Q: What does DFT-LDA give for the (100) face of rutile-type SiO₂ (d_slab = 8.5 Å)?
A: The electron affinity (EA) is 4.22 eV.
As measured, SiO2 (amorphous) has an electron affinity of 0.9 eV (300 K, approximate).

Q: What does GGA-PBE give for the (112̄0) face of layered alpha-LiAlO₂ (d_slab = 5.7 Å)?
A: The electron affinity (EA) is 2.46 eV.

Q: What does r²SCAN give for a free-standing 2D crystal of BiTeI (in-plane strain εxx = εyy = +0.75%) (remark: doubtful)?
A: The electron affinity (EA) is 4.24 eV.

Q: What does GGA-PBE give for the (001) face of ZrTiO₄ (space group P2₁, No. 4) (d_slab = 15.4 Å)?
A: The electron affinity (EA) is 1.62 eV.